Calculated properties

[PBEsol] In3Mg3Ni2Ru (P-62m): second-order elastic constant C33 = 88.19 GPa, second-order elastic constant C44 = 31.78 GPa, Poisson's ratio from the Hill-averaged bulk and shear moduli = 0.343, polycrystalline P-wave velocity = 4.305 km/s, polycrystalline shear wave velocity = 2.104 km/s, Debye temperature (elastic) = 274.6 K
[HSE06] F3O3Rb3W (R3): computed smallest valence-to-conduction band gap at the same k-point = 6.216 eV
[PBEsol] Pt2Ta (Cmcm), [100] axis strained uniaxially by -1.5%: maximum first-shell Pt–neighbour separation r_max = 3.129 Å, average strain perpendicular to the loading direction = 0.452 %
[LDA+U] K3VO8 (I-42m): V/N = 12.9 Å³/atom
[MACE-MPA-0+D3(BJ) (machine-learned potential)] HfO4Zn2 (C2/m), (010)-plane biaxial strain: +1%, cell clamped out of plane: lowest zone-center optical phonon frequency (negative if imaginary) = 86.02 cm⁻¹
[LDA] Cu10PtRh (C2/m): near-Fermi-level density of states (DOS, window half-width ≈ 0.4 eV) = 0.410 states/eV per atom
[PBEsol] Ag2BeSiTe4 (I-42m): second-order elastic constant C44 = 24.86 GPa, Poisson's ratio from the Hill-averaged bulk and shear moduli = 0.345, polycrystalline P-wave velocity = 3.643 km/s, polycrystalline shear wave velocity = 1.772 km/s, Debye temperature (elastic) = 196.7 K
[HSE06] Mg5O7Zn2 (I4/mmm), under 10 GPa pressure: computed smallest valence-to-conduction band gap at the same k-point = 5.774 eV